Compound; Space group; Theory; Result
PdK2H6; Fm-3m; r²SCAN; theoretical Eg^dir 3.869 eV
Ga4B3As7; R3m; DFT-LDA; theoretical Eg^dir 0.255 eV
SiGe; P-3m1; HSE; theoretical Eg^dir 0.810 eV
Sn2HfSe6; C2/m; HSE; "theoretical Eg^dir 1.104 eV; direction-averaged hole mass mh (harmonic mean) 0.426 m0"